{"formula": "SiO2-capped Si0.75Ge0.25(110) pseudomorphically strained to silicon", "case": "added F atom (bonded to 1 Si at 1.62 Å; 0.3 Å into the amorphous SiO2 from the interface) at a Si dangling bond (backed by three Si, a centre of the Pb family) with added F (charge 0; 0.3 Å into the Si0.75Ge0.25 from the interface) in a stack", "xc": "HSE06 hybrid DFT", "remark": "one small model of the interface", "ground-state intrinsic atomic orbital (IAO) charge on the fluorine atom [e]": -0.54}